{"formula": "monoclinic GdNbO4", "sg": "C2/c, monoclinic", "case": "transition: Néel", "xc": "r2SCAN fit to orders", "mean-field Néel temperature by the fit to orders [K]": 3.0, "Curie-Weiss temperature by the fit to orders [K]": -4, "magnon bandwidth by the fit to orders [meV]": 0.000, "magnon speed by the fit to orders [km/s]": 0.10}